formula & functional & log10 of the holes per cm³ & log10 of the solubility per cm³ & supersaturation [eV] \\
\hline
niobium-doped WS2 with a dopant concentration of 10^20.5 cm⁻³, grown at 1100 °C and anion share 0.8 & r2SCAN & 20.50 & 20.87 & -0.277 \\